compound & symmetry & system & functional & remark & ΔH$_{f}$ [eV per atom] & observed \\
\hline
ordered Sc$_{0.75}$Ga$_{0.25}$N & R$\bar{3}$m & - & PET-MAD-S 1.6 (machine-learned potential) & - & -1.71 & - \\
K$_{3}$Cl$_{2}$Br & P$\bar{6}$m2 & P$\bar{6}$m2 chemical order, 25% hetero-pairs & DFT (LDA) & doubtful: it includes the strain energy of another functional's geometry & -2.17 & - \\
CsRbH2 & P4/mmm & - & PET-OMat-S (machine-learned potential) & - & -0.11 & - \\
ordered PbHf$_{0.5}$Ti$_{0.5}$O$_{3}$ & I4mm & - & DFT (PBEsol) & - & -2.47 & - \\
Cd$_{5}$HgS$_{2}$Se$_{4}$ & P3m1 & - & PBE+D3 & - & -0.60 & - \\
HfWO$_{4}$ & P2$_{1}$ & - & DFT (LDA) & doubtful: it includes the strain energy of another functional's geometry & -2.89 & - \\
FeCoPtNi & Pmmm & - & DFT (PBEsol) & - & -0.13 & - \\
ZrGeSi2O8 & Pm & - & MACE-MPA-0 (machine-learned potential) & - & -2.60 & - \\
SiTiN & Pmn21 & - & PET-OMat-S (machine-learned potential) & - & -0.54 & - \\
alpha-quartz SiO$_{2}$ & - & - & DFT (PBE) & - & -2.80 & formation enthalpy -217.5 kcal/mol (α-quartz, rotating-bomb calorimetry) \\
PdSe & Fm-3m & - & optB86b-vdW & doubtful: it includes the strain energy of another functional's geometry & -0.21 & - \\
VCoSi & F$\bar{4}$3m & - & DFT (PBE) & - & -0.56 & - \\
Nb$_{2}$CAs MAX phase & - & - & MACE-MPA-0 (machine-learned potential) & - & -0.65 & - \\
NiAuIn2 & C2/m & - & DFT (LDA) & doubtful: it includes the strain energy of another functional's geometry & -0.19 & - \\
Re2SSe3 & P-3m1, no. 164 & - & DFT (PBE) & doubtful: it includes the strain energy of another functional's geometry & -0.10 & - \\
HgPbSSe & Pmm2 & - & DFT (PBEsol) & - & -0.21 & - \\